DFT results

At the HSE06 hybrid DFT level, Cd2MgSeTe2 in P3m1, trigonal shows a theoretical widest gap near the Fermi level of 1.397 eV and a theoretical gap between filled and empty levels of 1.397 eV. At the HISS level, the (10-11) surface plane of AgYSSe in R-3m, rhombohedral (11.2 Å thick) shows an ionization energy of 6.1 eV. At the mBEEF level, neutral N in an interstitial position (N_i) in PtCaP in P213, cubic (pure-element reservoirs, 24-atom supercell) (remark: doubtful: it includes the strain energy of another functional's geometry) shows a formation energy of 0.7 eV. According to HSE06 hybrid DFT, the (010) surface plane of GaAg2Sr2 in C2/c, monoclinic (12.1 Å thick) (remark: doubtful: it includes the strain energy of another functional's geometry) has a surface energy of 0.6 J/m2. At the r2SCAN meta-GGA level, the (11-20) surface plane of AuYSi in P63mc, hexagonal (8.5 Å thick) (remark: doubtful) shows a density of states within about 0.2 eV of the Fermi level of 0.244 states/eV per atom. According to LDA (VWN), PtTe in R-3m, rhombohedral has a density of states within about 0.4 eV of the Fermi level of 0.466 states/eV per atom. According to HSE06 hybrid DFT, the (10-10) surface of Sc4Ag2InAl in R-3m (7.0 Å film) has a density of states within about 0.2 eV of the Fermi level of 0.664 states/eV per atom. According to r2SCAN+D3(BJ), a nanosheet of SnHf2S6 in P-31m, trigonal (number of layers: 3) has a mean electron effective mass of 0.38 m_e. At the SevenNet-l3i5 (machine-learned potential) level, a F dopant on an O site (F_O) (4-fold site) in CuPr2BaO5 in P4/mbm, tetragonal (substitution level 1/20) shows a substitution energy of -1.5 eV. At the DFT-LDA level, a nanosheet of ordered HfS1.5Te0.5 in Pm, monoclinic (number of layers: 2) (remark: doubtful) shows a work function of 5.2 eV. At the r2SCAN meta-GGA level, a (100) slab of AlAg (approximately 9 Å thick, {110} in cubic notation) shows a theoretical band gap of 0.0 eV. At the DFT (PBEsol) level, an O dopant on a C site (O_C) (site 2 of 3) in Ti6C5F in C2/m, monoclinic (substitution level 1/20) shows a substitution energy of -3.6 eV. At the HSE06 hybrid DFT level, the (001) surface plane of MnSb2 in Pa-3, cubic (6.5 Å thick) shows a density of states within about 0.2 eV of the Fermi level of 0.335 states/eV per atom, a spin polarisation near the Fermi level of 10.87 % and a largest spin moment on one atom of 3.841 μB. At the HISS level, Ga16Pt11NiSr4 in I4mm, tetragonal shows a density of states within about 0.4 eV of the Fermi level of 0.307 states/eV per atom. According to mBJ, a Pb dopant on an Al site (Pb_Al) in chalcopyrite AlAgS2 in I-42d, tetragonal (substitution level 1/8) has a net spin moment of the cell of 1 μB and a largest spin moment on one atom of 0.159 μB. According to r2SCAN meta-GGA, neutral Ar in an interstitial position (Ar_i) in Sc8CS4 in R-3m, rhombohedral (26-site supercell) has a largest shift of a host atom of 0.214 Å. According to r2SCAN meta-GGA, SnAuSc in P-62m, hexagonal has a formation energy of -0.7 eV/atom. At the BLYP level, GaIn6Te4Se3 in Cm, monoclinic shows a density of states within about 0.4 eV of the Fermi level of 0.408 states/eV per atom. According to HSEsol, the (110) surface of CeSiO4 in I41/amd (4.9 Å film) has a theoretical band gap of 3.4 eV. According to HSE06 hybrid DFT, a neutral Sr vacancy defect (Vac_Sr) in Zn4Mg8Sr in I4/mmm, tetragonal (52-site supercell) has a density of states within about 0.4 eV of the Fermi level of 0.350 states/eV per atom. According to PET-OMat-S (machine-learned potential), In2PdLa2 in C2/m, monoclinic has a volume of 29 Å³/atom. At the HISS level, the (11-20) surface plane of ordered MnAs0.5Sb0.5 in P-6m2, hexagonal (3.7 Å thick) shows a theoretical band gap of 0.0 eV. At the HSE12s level, the (110) surface plane of RhAgRb2Cl6 in Fm-3m, cubic (7.0 Å thick) shows a theoretical band gap of 2.6 eV. At the PET-OMat-S (machine-learned potential) level, the (010) surface plane of Tl2KBr3 in Immm, orthorhombic (16.4 Å thick) shows a surface energy of 0.1 J/m2. According to r2SCAN+SOC, Cu2Au in P63/mmc, hexagonal has a density of states within about 0.4 eV of the Fermi level of 0.307 states/eV per atom. According to r2SCAN meta-GGA, the (001) surface of FePd5Cu6 in Immm (5.7 Å film) has a work function of 4.8 eV. At the r2SCAN meta-GGA level, Ga2Mg3Ba in C2/m, monoclinic shows a lattice constant a of 16.94 Å, a lattice constant b of 4.607 Å, a lattice constant c of 8.610 Å, a density of 3.786 g/cm³, a mean distance to the nearest neighbour of 2.872 Å and a β of the conventional cell of 114.0 °. According to OFR2, a W dopant on a Nb site (W_Nb) in L21 AlRu2Nb (substitution level 1/8) has a density of states within about 0.4 eV of the Fermi level of 0.266 states/eV per atom. At the r2SCAN meta-GGA level, HgRh2Pd2La in Imm2, orthorhombic shows a density of states within about 0.4 eV of the Fermi level of 0.922 states/eV per atom and an energy of mixing from LaPd4Hg and LaRh4Hg in the F-43m structure of 36.89 meV/atom. At the r2SCAN+D3(BJ) level, Sc6Zn2Cd3Si in Amm2 shows a density of states within about 0.4 eV of the Fermi level of 0.689 states/eV per atom and an energy of mixing from Sc6Zn5Si and Sc6Cd5Si in the Cmmm structure of 20.27 meV/atom. According to HSE06 hybrid DFT, the (100) surface plane of Sn6AuPdSb2 in C2, monoclinic (5.8 Å thick) has a density of states within about 0.2 eV of the Fermi level of 0.385 states/eV per atom. According to HSE06 hybrid DFT, a Bi dopant on a Te site (Bi_Te) in AgLaSrSTe2 in Cmcm, orthorhombic (substitution level 1/12) (remark: doubtful) has a theoretical widest gap near the Fermi level of 0.466 eV, a net spin moment of the cell of 1 μB and a largest spin moment on one atom of 0.273 μB.